Computed values

Formula  Method  Remark  Result
glassy In$_{0.61}$Zn$_{0.24}$W$_{0.15}$O$_{1.6}$  r2SCAN+rVV10  a learned potential made the glass  harmonic specific heat at 500 K 0.423 kJ/(kg K); harmonic specific heat at 600 K 0.435 kJ/(kg K)
glassy hafnium scandium aluminum oxynitride (Sc/(Hf+Sc+Al) = 0.28, Al/(Hf+Sc+Al) = 0.05, N/(N+O) = 0.5)  r2SCAN+rVV10  a learned potential made the glass  harmonic specific heat at 100 K 0.124 kJ/(kg K); harmonic specific heat at 150 K 0.185 kJ/(kg K); harmonic specific heat at 200 K 0.234 kJ/(kg K); harmonic specific heat at 250 K 0.271 kJ/(kg K); harmonic specific heat at 300 K 0.298 kJ/(kg K); harmonic specific heat at 400 K 0.333 kJ/(kg K)
amorphous Hf47Zr40Ti13 oxide  r2SCAN+rVV10  a learned potential made the glass  harmonic specific heat at 500 K 0.421 kJ/(kg K); harmonic specific heat at 600 K 0.435 kJ/(kg K)
glassy silicon barium boron oxynitride (Ba/(Si+Ba+B) = 0.27, B/(Si+Ba+B) = 0.16, N/(N+O) = 0.55)  r2SCAN+rVV10  a learned potential made the glass  harmonic specific heat at 500 K 0.620 kJ/(kg K); harmonic specific heat at 600 K 0.657 kJ/(kg K)
glassy silicon magnesium zirconium yttrium oxynitride (Mg/(Si+Mg+Zr+Y) = 0.28, Zr/(Si+Mg+Zr+Y) = 0.08, Y/(Si+Mg+Zr+Y) = 0.05, N/(N+O) = 0.15)  r2SCAN+rVV10  a learned potential made the glass  harmonic specific heat at 500 K 0.877 kJ/(kg K); harmonic specific heat at 600 K 0.926 kJ/(kg K)
melt-quenched amorphous Fe$_{0.73}$Co$_{0.16}$B$_{0.11}$  r²SCAN  a learned potential made the glass  harmonic specific heat at 500 K 0.465 kJ/(kg K); harmonic specific heat at 600 K 0.471 kJ/(kg K)
glassy Zn$_{0.69}$Ga$_{0.19}$Sn$_{0.12}$O$_{1.22}$  r2SCAN+rVV10  a learned potential made the glass  harmonic specific heat at 100 K 0.219 kJ/(kg K); harmonic specific heat at 150 K 0.312 kJ/(kg K); harmonic specific heat at 200 K 0.383 kJ/(kg K); harmonic specific heat at 250 K 0.435 kJ/(kg K); harmonic specific heat at 300 K 0.472 kJ/(kg K); harmonic specific heat at 400 K 0.519 kJ/(kg K)
glassy Ge$_{0.3}$Te$_{0.26}$S$_{0.24}$Se$_{0.2}$  r2SCAN+rVV10  a learned potential made the glass  harmonic specific heat at 100 K 0.207 kJ/(kg K); harmonic specific heat at 150 K 0.251 kJ/(kg K); harmonic specific heat at 200 K 0.274 kJ/(kg K); harmonic specific heat at 250 K 0.288 kJ/(kg K); harmonic specific heat at 300 K 0.296 kJ/(kg K); harmonic specific heat at 400 K 0.305 kJ/(kg K)
glassy B$_{0.57}$Li$_{0.35}$Al$_{0.08}$O$_{1.15}$  r2SCAN+rVV10  a learned potential made the glass  harmonic specific heat at 500 K 1.39 kJ/(kg K); harmonic specific heat at 600 K 1.49 kJ/(kg K)
melt-quenched amorphous Fe$_{0.6}$Ti$_{0.19}$B$_{0.14}$Si$_{0.07}$  r²SCAN  a learned potential made the glass  harmonic specific heat at 100 K 0.248 kJ/(kg K); harmonic specific heat at 150 K 0.350 kJ/(kg K); harmonic specific heat at 200 K 0.411 kJ/(kg K); harmonic specific heat at 250 K 0.448 kJ/(kg K); harmonic specific heat at 300 K 0.472 kJ/(kg K); harmonic specific heat at 400 K 0.499 kJ/(kg K)
amorphous Ge17Se83  r2SCAN+rVV10  a learned potential made the glass  harmonic specific heat at 500 K 0.314 kJ/(kg K); harmonic specific heat at 600 K 0.316 kJ/(kg K)
glassy Ta$_{0.58}$Bi$_{0.19}$Ti$_{0.16}$Ba$_{0.07}$O$_{2.12}$  r2SCAN+rVV10  a learned potential made the glass  harmonic specific heat at 500 K 0.353 kJ/(kg K); harmonic specific heat at 600 K 0.365 kJ/(kg K)